Simulation summary

| Compound | Space group | System | Theory | Result |
|---|---|---|---|---|
| hexagonal AuSb | P63/mmc, no. 194 | gold-197 Mössbauer spectra | DFT (r2SCAN) | quadrupolar splitting for Au -0.60 mm/s; zz component of the Au electric-field-gradient tensor in its principal axis system -5.67 ×10²¹ V/m²; electric field gradient asymmetry η at the gold nucleus 0.00 |
| TlAuSe | Pmma | 197Au Mössbauer spectrum | r2SCAN+rVV10 | quadrupolar splitting for Au -4.78 mm/s; zz component of the Au electric-field-gradient tensor in its principal axis system -45.0 ×10²¹ V/m²; electric field gradient asymmetry η at the gold nucleus 0.05 |
| Y2PtAuIn4 | Amm2 | 197Au Mössbauer spectrum | DFT (r2SCAN) | quadrupolar splitting for Au 1.25 mm/s; zz component of the Au electric-field-gradient tensor in its principal axis system 11.4 ×10²¹ V/m²; electric field gradient asymmetry η at the gold nucleus 0.44 |
| hexagonal Sc3Ir3Ge2Si | P-62m, no. 189 | iridium-193 Mössbauer spectra | DFT (r2SCAN) | quadrupolar splitting for Ir 1.58 mm/s; zz component of the Ir electric-field-gradient tensor in its principal axis system 10.2 ×10²¹ V/m²; electric field gradient asymmetry η at the iridium nucleus 0.16 |
| orthorhombic Ba8RhAu2Ga | Cmmm, no. 65 | gold-197 Mössbauer spectra | DFT (r2SCAN) | quadrupolar splitting for Au -0.57 mm/s; zz component of the Au electric-field-gradient tensor in its principal axis system -5.03 ×10²¹ V/m²; electric field gradient asymmetry η at the gold nucleus 0.67 |
| Y4AuPTe2 | P2/m | 197Au Mössbauer spectrum | r2SCAN+rVV10 | quadrupolar splitting for Au -2.68 mm/s; zz component of the Au electric-field-gradient tensor in its principal axis system -25.0 ×10²¹ V/m²; electric field gradient asymmetry η at the gold nucleus 0.25 |
| orthorhombic NaAuGe | Imm2, no. 44 | gold-197 Mössbauer spectra | DFT (r2SCAN) | quadrupolar splitting for Au 2.57 mm/s; zz component of the Au electric-field-gradient tensor in its principal axis system 24.2 ×10²¹ V/m²; electric field gradient asymmetry η at the gold nucleus 0.02 |
| tetragonal Nb2IrAu | P4/mmm, no. 123 | gold-197 Mössbauer spectra | DFT (r2SCAN) | quadrupolar splitting for Au -2.42 mm/s; zz component of the Au electric-field-gradient tensor in its principal axis system -22.8 ×10²¹ V/m²; electric field gradient asymmetry η at the gold nucleus 0.00 |
| tetragonal Ca2AuSn | P4/mmm, no. 123 | gold-197 Mössbauer spectra | DFT (r2SCAN) | quadrupolar splitting for Au -0.27 mm/s; zz component of the Au electric-field-gradient tensor in its principal axis system -2.52 ×10²¹ V/m²; electric field gradient asymmetry η at the gold nucleus 0.00 |
| LaIrZn3 | Cmcm | 193Ir Mössbauer spectrum | DFT (r2SCAN) | quadrupolar splitting for Ir 4.12 mm/s; zz component of the Ir electric-field-gradient tensor in its principal axis system 26.7 ×10²¹ V/m²; electric field gradient asymmetry η at the iridium nucleus 0.06 |
| monoclinic AgGeIrO6 | C2/c, no. 15 | iridium-193 Mössbauer spectra | DFT (r2SCAN) | quadrupolar splitting for Ir 0.84 mm/s; zz component of the Ir electric-field-gradient tensor in its principal axis system 5.29 ×10²¹ V/m²; electric field gradient asymmetry η at the iridium nucleus 0.45 |
| monoclinic La2Au2In3 | C2/m, no. 12 | gold-197 Mössbauer spectra | DFT (r2SCAN) | quadrupolar splitting for Au 0.75 mm/s; zz component of the Au electric-field-gradient tensor in its principal axis system 7.07 ×10²¹ V/m²; electric field gradient asymmetry η at the gold nucleus 0.14 |
| Rh9Ir2Pd | P4/mmm | 193Ir Mössbauer spectrum | DFT (r2SCAN) | quadrupolar splitting for Ir -0.21 mm/s |
| tetragonal BaSrCa2Au | P4/mmm, no. 123 | gold-197 Mössbauer spectra | DFT (r2SCAN) | quadrupolar splitting for Au 0.50 mm/s; zz component of the Au electric-field-gradient tensor in its principal axis system 4.74 ×10²¹ V/m²; electric field gradient asymmetry η at the gold nucleus 0.00 |
| TmAu3Al7 | R-3c | 197Au Mössbauer spectrum | DFT (r2SCAN) | quadrupolar splitting for Au -0.70 mm/s; zz component of the Au electric-field-gradient tensor in its principal axis system -5.97 ×10²¹ V/m²; electric field gradient asymmetry η at the gold nucleus 0.83 |
| monoclinic La5Pt5Au2 | C2/m, no. 12 | gold-197 Mössbauer spectra | DFT (r2SCAN) | quadrupolar splitting for Au 3.80 mm/s; zz component of the Au electric-field-gradient tensor in its principal axis system 34.5 ×10²¹ V/m²; electric field gradient asymmetry η at the gold nucleus 0.49 |